DFT (r2SCAN) run on monoclinic HfO2 (P21/c, monoclinic), W interstitial, net spin 1 μB at charge +5 and 0 μB at charge +4 (remark: the spin is unsure; an unsure charge correction) finished: ΔQ in the one-dimensional configuration coordinate diagram (+5/+4) = 1.86 amu^½ Å, largest atomic displacement between the +5 and +4 charge states = 0.09 angstrom
DFT (LDA) run on wz-GaN:Sr,Ge with 8.33% Sr and 8.33% Ge as percentages of all cation sites, stress-free, one quasi-random Ga40Sr4Ge4N48 cell, uniform polarization reversal through the layered hexagonal structure (remark: the same calculation in r2SCAN+rVV10 missed its lab check; real films switch at far lower fields) finished: theoretical intrinsic coercivity from the steepest slope of the polarization-reversal path, forward = 44.1 MV/cm, backward intrinsic coercive field (maximum-slope estimate from the switching path) = 44.2 MV/cm
r2SCAN on HSE06 geometries run on HfZrO4 (Pc), N on O's site next to Y on Zr's site, polar orthorhombic phase, Hf and Zr in alternate (001) planes, charge +1, spin 1/2, on the O site with 2 Hf and 1 Zr at a mean 2.11 Å, about C1 symmetry, nucleus: Y with 7 O at 2.15 to 3.02 Å and 1 N at 2.62 Å, part of the defect, 2.62 Å from the atom with the most spin finished: ∫(ρ↑ − ρ↓) dV over the atom's Voronoi cell = 0.021 electrons
PBEsol on rescaled r2SCAN geometries run on Ru (P63/mmc, hexagonal), B_i-O_i defect pair, 96-site supercell (remark: not checked against measurements; may not be converged with the cell's size) finished: binding energy of the lowest-energy configuration found (positive = attractive) = 0.048 eV
r2SCAN+rVV10 run on S-covered Al(100) at a coverage of 18.9 S atoms/nm², starting from the clean surface, removal of one surface atom as Al(g), 1.27 nm² cell (remark: not checked against measurements; a rebuilt layer, which a real surface needn't reach; an upper bound) finished: lowest-energy removal cost among the sites examined, any ligands taken off the surface = 5.51 eV
DFT (r2SCAN) run on In-Ga-Zn oxide (amorphous, 1:4:1 metal atomic ratio), Ga atom (bonded to 4 O; 3.01 Å from the defect) at interstitial H (charge -1; as a hydroxyl; nearest metals Zn at 2.3 Å, Ga at 2.3 Å, In at 2.5 Å, Ga at 2.8 Å and Ga at 3.0 Å) (remark: such values missed their lab check; a learned potential made the glass; metals trap two of the electrons, and in HSE06 such forms are almost never as stable as charge +1) finished: NQCC C_Q for Ga-71 = 14.9 MHz, electric field gradient asymmetry parameter = 0.23
binary-encounter-Bethe (BEB) theory on Hartree-Fock orbitals with an ωB97M-V threshold run on gaseous InCl3(NH3), name: amminetrichloroindium (remark: this method missed its lab check) finished: total electron-impact ionization cross section at the peak = 15.9 Å²
r2SCAN on HSE06 geometries run on α-quartz SiO2 (P3221), Al on Si's site next to S on O's site, charge +2, spin 1/2, about C1 symmetry, nucleus: O with 2 Si at 1.62 to 1.63 Å, 2.85 Å from the atom with the most spin (remark: in a test radical the isotropic part was over 25% off the all-electron value) finished: a_iso(¹⁷O) = -15.1 MHz, anisotropic ¹⁷O hyperfine coupling constant b (A∥ = a + 2b) = -5.10 MHz